Simulation summary

gold (Au), aluminum–vacancy pair moving on the gold sublattice, path: the lowest for long-range travel; r2SCAN (remark: a rival form or path lies close; the same calculation in PBEsol missed its lab check); lowest eigenvalue of the saddle-point elastic dipole tensor relative to the orientation-averaged ground state (positive for lattice expansion) 1.4 eV; ΔP2 (ΔP1 ≤ ΔP2 ≤ ΔP3), principal values of the saddle-point elastic dipole minus the orientation-averaged ground-state dipole, positive = expansive 3.6 eV; largest principal value of the saddle-point elastic dipole tensor relative to the orientationally averaged ground-state dipole tensor (positive for lattice expansion) 5.0 eV
gallium nitride (GaN), lanthanum–vacancy pair moving on the gallium sublattice, path: the lowest for long-range travel within one plane, charge -3; PBEsol (remark: a rival form or path lies close; not checked against measurements); lowest eigenvalue of the saddle-point elastic dipole tensor relative to the orientation-averaged ground state (positive for lattice expansion) -4.6 eV; ΔP2 (ΔP1 ≤ ΔP2 ≤ ΔP3), principal values of the saddle-point elastic dipole minus the orientation-averaged ground-state dipole, positive = expansive 1.0 eV; largest principal value of the saddle-point elastic dipole tensor relative to the orientationally averaged ground-state dipole tensor (positive for lattice expansion) 11.7 eV
germanium (Ge), interstitial chlorine diffusion, path: the lowest for long-range travel, charge +1; DD-r2SCAN (remark: a rival form or path lies close; the same calculation in r2SCAN missed its lab check); lowest eigenvalue of the saddle-point elastic dipole tensor relative to the orientation-averaged ground state (positive for lattice expansion) -2.5 eV; ΔP2 (ΔP1 ≤ ΔP2 ≤ ΔP3), principal values of the saddle-point elastic dipole minus the orientation-averaged ground-state dipole, positive = expansive -1.7 eV; largest principal value of the saddle-point elastic dipole tensor relative to the orientationally averaged ground-state dipole tensor (positive for lattice expansion) 9.1 eV
zinc-blende SiGe in F-43m, Hf migration by the interstitial mechanism, an ordered alloy, path: the lowest for long-range travel, charge +1; r2SCAN (remark: a change of spin could lower the barrier; not checked against measurements); lowest eigenvalue of the saddle-point elastic dipole tensor relative to the orientation-averaged ground state (positive for lattice expansion) 1.0 eV; ΔP2 (ΔP1 ≤ ΔP2 ≤ ΔP3), principal values of the saddle-point elastic dipole minus the orientation-averaged ground-state dipole, positive = expansive 8.8 eV; largest principal value of the saddle-point elastic dipole tensor relative to the orientationally averaged ground-state dipole tensor (positive for lattice expansion) 8.8 eV
monoclinic zirconia, interstitial copper diffusion, path: the lowest for long-range travel, charge +2; r2SCAN (remark: a rival form or path lies close; the supercell may bias an open shell's anisotropy; not checked against measurements); lowest eigenvalue of the saddle-point elastic dipole tensor relative to the orientation-averaged ground state (positive for lattice expansion) -4.7 eV; ΔP2 (ΔP1 ≤ ΔP2 ≤ ΔP3), principal values of the saddle-point elastic dipole minus the orientation-averaged ground-state dipole, positive = expansive 13.8 eV; largest principal value of the saddle-point elastic dipole tensor relative to the orientationally averaged ground-state dipole tensor (positive for lattice expansion) 20.9 eV
alpha-alumina in R-3c, no. 167, interstitial fluorine diffusion, path: the lowest for long-range travel within one plane, charge +1; HSE06 (remark: a rival form or path lies close; not checked against measurements); lowest eigenvalue of the saddle-point elastic dipole tensor relative to the orientation-averaged ground state (positive for lattice expansion) -7.8 eV; ΔP2 (ΔP1 ≤ ΔP2 ≤ ΔP3), principal values of the saddle-point elastic dipole minus the orientation-averaged ground-state dipole, positive = expansive -5.2 eV; largest principal value of the saddle-point elastic dipole tensor relative to the orientationally averaged ground-state dipole tensor (positive for lattice expansion) 6.6 eV
zinc-blende GaAs in F-43m, B migration by the interstitial mechanism, path: the lowest for long-range travel, charge -1; PBEsol (remark: a rival form or path lies close; the same calculation in r2SCAN missed its lab check); lowest eigenvalue of the saddle-point elastic dipole tensor relative to the orientation-averaged ground state (positive for lattice expansion) -0.1 eV; ΔP2 (ΔP1 ≤ ΔP2 ≤ ΔP3), principal values of the saddle-point elastic dipole minus the orientation-averaged ground-state dipole, positive = expansive 0.1 eV; largest principal value of the saddle-point elastic dipole tensor relative to the orientationally averaged ground-state dipole tensor (positive for lattice expansion) 3.5 eV
anatase titanium dioxide, interstitial chlorine diffusion, path: the lowest for long-range travel within one plane, charge +1; r2SCAN (remark: a rival form or path lies close; not checked against measurements); lowest eigenvalue of the saddle-point elastic dipole tensor relative to the orientation-averaged ground state (positive for lattice expansion) -8.2 eV; ΔP2 (ΔP1 ≤ ΔP2 ≤ ΔP3), principal values of the saddle-point elastic dipole minus the orientation-averaged ground-state dipole, positive = expansive 6.6 eV; largest principal value of the saddle-point elastic dipole tensor relative to the orientationally averaged ground-state dipole tensor (positive for lattice expansion) 15.6 eV